crystal & system & theory & remark & result \\
\hline
the gas-phase dissociative ionization e⁻ + PhSH → Ph + SH⁺ + 2 e⁻ & parent molecule: benzenethiol & r2SCAN-D4//ωB97X-D3(BJ) & not checked against measurements & thermochemical threshold E$_{th}$(0 K) 13.90 eV \\
Al(CH$_{3}$)$_{2}$ClF* ⟶ Al(CH$_{3}$)$_{2}$Cl* + F* at the Al-terminated (110) facet of γ-phase TiAl & - & harmonic transition-state theory on rev-vdW-DF2 & this method missed its lab check on barriers & base-10 logarithm of the forward reaction rate constant in s⁻¹ at 200 °C 1.3; base-10 logarithm of the forward reaction rate constant in s⁻¹ at 300 °C 3.4; base-10 logarithm of the forward reaction rate constant in s⁻¹ at 400 °C 4.9; log10 of the reverse rate constant in s⁻¹ at 300 °C, per site at unit coverages 7.4 \\